First-principles data

- clean (001) surface of germanium with 2×1 periodicity, reaction SiHCl3(g) → SiCl3* + H* (dissociative adsorption; SiCl3 goes to the Sn atom and H to the Ge atom) at the two atoms of one dimer (bare Ge and bare Sn), 2.56 nm² surface cell: r2SCAN+rVV10 length of the newly formed Si-Sn bond in the product 2.58 Å, length of the newly formed H-Ge bond in the product 1.54 Å